First-principles data

r2SCAN+D3(BJ) predicts that ordered Sn$_{0.5}$Ge$_{1.5}$Pb (I$\bar{4}$m2) (+1.5% (001) biaxial strain) has a density of states within about 0.2 eV of the Fermi level of 0.132 states/eV per atom.

LDA predicts that AuInTe$_{2}$ (P3m1) has a density of states within about 0.2 eV of the Fermi level of 0.249 states/eV per atom.

PBEsol gives Hf$_{3}$Zr$_{3}$Al$_{2}$N$_{2}$ (Amm2) (+3.6% biaxial strain in (100), no Poisson relaxation) a density of states within about 0.2 eV of the Fermi level of 0.527 states/eV per atom, an energy relative to the unstrained cell of 43.17 meV/atom and a mean in-plane stress, positive in tension of 10.71 GPa.

LDA gives WSnSSe3 (P3m1) a density of states within about 0.2 eV of the Fermi level of 0.381 states/eV per atom.

MS2 predicts that WCS (C2/m) has a density of states within about 0.2 eV of the Fermi level of 0.391 states/eV per atom.

PBE gives rhombohedral antimony (under 4.5 GPa) (remark: doubtful) a density of states within about 0.2 eV of the Fermi level of 0.173 states/eV per atom.

r2SCAN+rVV10 gives NiBi (nickel bismuthide) (P6$_{3}$/mmc) (at the lattice parameters of NiSb) a density of states within about 0.2 eV of the Fermi level of 0.485 states/eV per atom, a mean Fermi velocity of 7.352 10⁵ m/s and a largest spin moment on one atom of 0.000 μB.

Experimentally, unstrained MnSi (B20, P213) has an ordered moment of 0.4 μB (for Mn, approximate, low-temperature helical phase). PBEsol predicts that B20 MnSi (P213) (-0.5% biaxial strain in the (001) plane) has a density of states within about 0.2 eV of the Fermi level of 0.660 states/eV per atom, a spin polarisation near the Fermi level of -44.30 % and a largest spin moment on one atom of 0.963 μB.

PBEsol predicts that Cu$_{3}$S$_{2}$Se (P3m1) (under 3 GPa) has a density of states within about 0.2 eV of the Fermi level of 0.765 states/eV per atom, a shear modulus (Hill average) of 11.35 GPa, a Young's modulus (Hill average) of 32.85 GPa, an elastic constant C11 of 125.3 GPa, an elastic constant C12 of 100.0 GPa and an elastic constant C13 of 89.56 GPa.

PBEsol gives CoNi3Ge4 (Pm) (-2.4% biaxial strain in the (001) plane) a density of states within about 0.2 eV of the Fermi level of 0.326 states/eV per atom, an energy relative to the unstrained cell of 12.06 meV/atom and a mean in-plane stress, positive in tension of -6.310 GPa.

PBE gives Ti3VC2N2 (R-3m) a density of states within about 0.2 eV of the Fermi level of 0.416 states/eV per atom.

PBE predicts that TaNb2 (Fmmm) (-1.6% biaxial strain in the (001) plane) has a density of states within about 0.2 eV of the Fermi level of 1.453 states/eV per atom, a mean Fermi velocity of 4.617 10⁵ m/s, an energy relative to the unstrained cell of 6.226 meV/atom and a mean in-plane stress, positive in tension of -3.437 GPa.

PBE gives Cd$_{3}$B$_{2}$Pb$_{3}$C$_{2}$ (P$\bar{6}$m2) (at the lattice parameters of Cd$_{3}$B$_{2}$Ge$_{3}$C$_{2}$) a density of states within about 0.2 eV of the Fermi level of 0.297 states/eV per atom.

RPBE predicts that VMoN$_{2}$ (P4/mmm) has a density of states within about 0.2 eV of the Fermi level of 0.822 states/eV per atom, a mean Fermi velocity of 3.566 10⁵ m/s, a spin polarisation near the Fermi level of 16.21 % and a largest spin moment on one atom of 1.031 μB.

PBEsol gives Ni$_{3}$Sb (P6$_{3}$/mmc) (+1% (0001) biaxial strain) a density of states within about 0.2 eV of the Fermi level of 0.817 states/eV per atom, an energy relative to the unstrained cell of 2.248 meV/atom and a mean in-plane stress, positive in tension of 2.666 GPa.

WC predicts that RuNi (P4/mmm) (+1.5% shear strain between [001] and [100]) has a density of states within about 0.2 eV of the Fermi level of 1.377 states/eV per atom, a mean Fermi velocity of 3.697 10⁵ m/s, an energy relative to the unstrained cell of 1.608 meV/atom and a shear stress of 2.863 GPa.

rVV10 gives DySnPBr (R3m) (remark: doubtful) a density of states within about 0.2 eV of the Fermi level of 1.061 states/eV per atom and a spin polarisation near the Fermi level of -58.52 %.

r²SCAN gives HfZrV$_{2}$Si$_{4}$ (Pmm2) (under 2.5 GPa) a density of states within about 0.2 eV of the Fermi level of 0.429 states/eV per atom.

PBE predicts that Ti$_{2}$Mo$_{2}$C$_{3}$ (R3m) (+1% (0001) biaxial strain) has a density of states within about 0.2 eV of the Fermi level of 0.556 states/eV per atom, an energy relative to the unstrained cell of 3.778 meV/atom and a mean in-plane stress, positive in tension of 5.043 GPa.

PBEsol gives AlP (P63/mmc) a density of states within about 0.2 eV of the Fermi level of 0.167 states/eV per atom, a mean Fermi velocity of 4.051 10⁵ m/s and an energy relative to the zinc blende structure of 256.6 meV/atom.

PBEsol gives RhCoAl2 (P4/mmm) (+0.75% uniaxial strain along [100]) a density of states within about 0.2 eV of the Fermi level of 0.387 states/eV per atom and a mean Fermi velocity of 3.708 10⁵ m/s.

PBE gives breithauptite (nickel antimonide) a density of states within about 0.2 eV of the Fermi level of 0.563 states/eV per atom and a mean Fermi velocity of 6.298 10⁵ m/s.

vdW-DF2 predicts that Co6PbSb (P4/mmm) has a density of states within about 0.2 eV of the Fermi level of 1.653 states/eV per atom, a spin polarisation near the Fermi level of -80.60 % and a largest spin moment on one atom of 1.074 μB.

WC gives GaAlNP (P$\bar{6}$m2) (remark: doubtful) a density of states within about 0.2 eV of the Fermi level of 0.083 states/eV per atom.